DD-r²SCAN gives Ir_{i} in monoclinic HfO2 (P21/c) (net spin moment: 1 μB for charge +2, 0 μB for charge +1) (remark: the host also self-traps holes; such barriers missed their lab check, and real ones can be far lower) an activation barrier for capture of a hole at charge +1, Marcus model of 0.89 eV.